Calculated properties

crystal, symmetry, case, method, remark, "effective activation energy at 300 °C of diffusion by the Hf vacancy, formation plus migration (along b) [eV]", "effective activation energy at 300 °C of diffusion by the Hf interstitial, formation plus migration (along b) [eV]"
orthorhombic HfSi2, Cmcm, 0.2 at.% excess Si, RPBE + dilute-defect thermodynamics, the same calculation in r2SCAN missed its lab check on diffusion in compounds; a lower path may exist, 5.88, 10.27